Computed values

r2SCAN+rVV10 predicts that a free-standing wurtzite (P6_3mc) AlN(10-10) slab with 6 cation layers (without adsorbed species) (remark: not checked against measurements) has a ⟨M–N⟩ bond length of 3-coordinated surface N atoms of 1.80 Å, an average Bader charge of surface N_3c of -2.33 e, a ⟨M–N⟩ bond length of 4-coordinated surface N atoms of 1.88 Å and an average Bader charge of surface N_4c of -2.43 e.
r2SCAN+rVV10 gives a free-standing wurtzite (P6_3mc) GaN(11-20) slab with 10 cation layers (in-plane lattice: relaxed, reference area: as cut, surfaces: bare) (remark: not checked against measurements) a ⟨M–N⟩ bond length of 3-coordinated surface N atoms of 1.87 Å and an average Bader charge of surface N_3c of -1.53 e.
r2SCAN+rVV10 gives an isolated slab of 4 cation layers cleaved from bulk rutile TiO2 (P42/mnm) along the (110) plane ((2×1) cell, NH-for-O substitution at a coverage of 2 per 38 Å² on each side) (remark: not checked against measurements) a mean bond length of N bound to 3 cations (inside the film) of 1.91 Å and a mean Bader charge of N bound to 3 cations (inside the film) of -1.33 e.
r2SCAN+rVV10 predicts that a polar o-phase (Pca21) ZrO2 (101) film with 8 layers of metal ions and vacuum on both sides (polar axis c, with 1 × (3 O replaced by 2 N) on each face per 37 Å² cell, faces named by its polarization as cut) (remark: not checked against measurements; the film left that phase as it relaxed, and what it became depends on the search) has an average bond length of 3-fold coordinated N at the negative polar surface of 2.13 Å, an average net Bader charge of N with 3 cation neighbors at the P− surface of -1.74 e, an average bond length of 3-fold coordinated O at the negative polar surface of 2.12 Å and an average net Bader charge of O with 3 cation neighbors at the P− surface of -1.32 e.
r2SCAN+rVV10 gives a freestanding Hf0.5Zr0.5O2 membrane with (101) faces and 5 cation layers, derived from the tetragonal P42/nmc polymorph (indexed on a 3.6 × 3.6 × 5.2 Å cell, Hf and Zr in alternate planes, with 1 × (3 O replaced by 2 N) on each face per 45 Å² cell) (remark: not checked against measurements; it may have no barrier to the lower form; only metastable) an average bond length of 3-fold coordinated N at the surface with the higher vacuum level of 2.11 Å, a mean Bader charge qB of nitrogen with 3 cation neighbours at the face where the vacuum level is higher of -1.65 e, an average bond length of 4-fold coordinated N at the surface with the higher vacuum level of 2.15 Å, a mean Bader charge qB of nitrogen with 4 cation neighbours at the face where the vacuum level is higher of -1.70 e, an average bond length of 2-fold coordinated O at the surface with the higher vacuum level of 2.02 Å and a mean Bader charge qB of oxygen with 2 cation neighbours at the face where the vacuum level is higher of -1.32 e.
r2SCAN+rVV10 predicts that a free-standing (110) film of 4 cation layers cut from rutile (P42/mnm) GeO2 (2×1 cell, with 2 × (O replaced by NH) on each face per 36 Å² cell) (remark: not checked against measurements) has a ⟨M–N⟩ bond length of 3-coordinated surface N atoms of 1.86 Å, an average Bader charge of surface N_3c of -1.54 e, a mean cation–NH2 bond distance for 2-fold coordinated NH2 at the surface of 1.97 Å, an average Bader charge on surface NH2 groups coordinated to 2 metal atoms of -0.46 e, a ⟨M–O⟩ bond length of 2-coordinated surface O atoms of 1.80 Å and an average Bader charge of surface O_2c of -1.26 e.